Calculated properties

| Formula | Space group | System | Theory | Remark | Substitutional energy [eV] |
|---|---|---|---|---|---|
| LiC | Immm | Ga substituting for C, 1 in 16 | DFT-PBEsol | doubtful | 3.38 |
| ordered Cd0.25Zn0.75O | Cm | substitutional indium impurity at the zinc site (In_Zn) (site 5 of 6), 1 in 12 | PET-OMat-S (machine-learned potential) | - | 0.33 |
| HfTi2N3 | P2/m | S substituting for N (site 4 of 4), 1 in 12 | DFT-PBEsol | doubtful: it includes the strain energy of another functional's geometry | 2.93 |
| LaRu2Si2 | I4/mmm | substitutional silver impurity at the ruthenium site (Ag_Ru), 1 in 10 | PET-OMAD-S (machine-learned potential) | - | 1.16 |
| AlB2P3 | P3m1 | substitutional lead impurity at the aluminum site (Pb_Al), 1 in 4 | PET-OMat-S (machine-learned potential) | - | 3.02 |
| rhombohedral indium(II) selenide | - | substitutional sulfur impurity at the selenium site (S_Se) (site 1 of 2), 1 in 14 | PBE+D3(BJ) | - | -0.22 |
| ilmenite NaBiO3 | R-3 | Mg substituting for Na, 1 in 6 | LAK | doubtful: it includes the strain energy of another functional's geometry | -2.15 |
| aluminium oxide | R-3 | substitutional zinc impurity at the aluminum site (Zn_Al) (site 1 of 3), 1 in 16 | DFT (LDA) | - | 6.51 |